Calculated properties

crystal, space group, functional, lowest Γ-point phonon frequency excluding acoustic modes (imaginary reported as negative) [cm⁻¹], average lattice thermal conductivity at room temperature [W/m·K], lattice thermal conductivity perpendicular to the c axis at room temperature [W/m·K], "κL,c(300 K) [W/m·K]", "mean phonon thermal conductivity κph at room temperature, excluding phonon-isotope scattering [W/m·K]"
Mg2SeTe, R-3m, PET-OMAD-S (machine-learned potential), 78.03, 2.721, 2.620, 2.924, 2.756